DFT results

We ran AM05 on the Sc3Mo4 (100) surface [I4/mmm] (4.8 Å film) and found that its density of states within about 0.2 eV of the Fermi level is 1.502 states/eV per atom.